With PBEsol on HSE06 geometries, we obtain for the Ga<sub>i</sub>-Mg<sub>Ga</sub> associate in beta-gallium sesquioxide (charge +1, spin 1/2, on the Ga site with 6 O at a mean 2.00 Å, about C1 symmetry, nucleus: Mg with 6 O at 2.01 to 2.17 Å, part of the defect, 3.22 Å from the atom with the most spin) (remark: this charge is never the stable one) a net spin on the atom (in its Voronoi cell) of 0.001 electrons.

Calculations on B on Si's site next to Mg on Si's site in 4H-SiC (space group P63mc) (4H polytype, charge -2, spin 1/2, on the quasi-cubic site of Si and the quasi-cubic site of Si, about C1 symmetry, nucleus: Si with 4 C at 1.87 to 1.91 Å, 1.88 Å from the atom with the most spin) with HSE06 hybrid DFT yield a net spin on the atom (in its Voronoi cell) of 0.011 electrons, a net s spin on the atom (in its PAW sphere) of -0.003 electrons, a net p spin on the atom (in its PAW sphere) of -0.008 electrons and a net d spin on the atom (in its PAW sphere) of 0.012 electrons.

Calculations on the Si<sub>Hf</sub>-Al<sub>Hf</sub> associate in baddeleyite-type hafnium(IV) oxide (charge 0, spin 1/2, about C1 symmetry, nucleus: Hf with 7 O at 2.05 to 2.20 Å, 2.2 Å from the atom with the most spin) with r2SCAN on HSE06 geometries (remark: a lower, rearranged state exists) yield a net spin on the atom (in its Voronoi cell) of -0.010 electrons.

Calculations on the S<sub>Si</sub>-Bi<sub>Si</sub> associate in elemental silicon (Si) (charge 0, spin 1/2, about Cs symmetry, nucleus: Si with 1 S at 2.33 Å and 3 Si at 2.33 to 2.35 Å, with the most spin, mean of 2 alike) with DD-PBE0 on HSE06 geometries (remark: probably depends on the cell's size) yield a net spin on the atom (in its Voronoi cell) of 0.096 electrons.

With r2SCAN on HSE06 geometries, we obtain for the Y<sub>Zr</sub>-Y<sub>Zr</sub> associate in ordered Hf<sub>0.5</sub>Zr<sub>0.5</sub>O<sub>2</sub> (space group Pc, no. 7) (polar orthorhombic phase, Hf and Zr in alternate (001) planes, charge -1, spin 1/2, about C1 symmetry, nucleus: Hf with 7 O at 2.09 to 2.25 Å, 2.1 Å from the atom with the most spin) (remark: this charge is never the stable one) a net spin on the atom (in its Voronoi cell) of -0.012 electrons.

Calculations on the Y<sub>Al</sub>-Ge<sub>Al</sub> associate in alpha-aluminum(III) oxide (space group R-3c, no. 167) (charge 0, spin 1/2, about C3 symmetry, nucleus: Y with 6 O at 2.07 to 2.27 Å, part of the defect, 2.98 Å from the atom with the most spin) with r2SCAN on HSE06 geometries (remark: this charge is never the stable one) yield a net spin on the atom (in its Voronoi cell) of -0.001 electrons.

Calculations on the Ni<sub>Sn</sub> defect in rutile tin(IV) oxide (charge -1, spin 3/2, about D2h symmetry, nucleus: Sn with 6 O at 2.03 to 2.09 Å, 3.68 Å from the atom with the most spin, mean of 4 alike) with HSE06 hybrid DFT (remark: the ground state is unsure) yield a net spin on the atom (in its Voronoi cell) of 0.002 electrons, a net p spin on the atom (in its PAW sphere) of 0.001 electrons, a net d spin on the atom (in its PAW sphere) of 0.002 electrons and a net f spin on the atom (in its PAW sphere) of 0.001 electrons.

With PBEsol on HSE06 geometries, we obtain for Au on Si's site in zinc-blende SiGe (space group F-43m) (an ordered alloy, charge 0, spin 1/2, about Cs symmetry, nucleus: Si with 4 Ge at 2.39 to 2.40 Å, 4.64 Å from the atom with the most spin, mean of 2 alike) (remark: not the lowest state that a search found; the ground state is unsure; sensitive to the k-mesh) a net spin on the atom (in its Voronoi cell) of 0.018 electrons.